Simulation summary

[r2SCAN+rVV10] monoclinic Cd2HgMgSTe3 in Pm, No. 6 (remark: doubtful: it includes the strain energy of another functional's geometry): formation energy from the elements = -0.58 eV per atom